Q: What does DFT-HSE06 give for Zr₁₂Sn₃TcO₃₂ (Fmm2)?
A: The calculated band gap is 3.48 eV.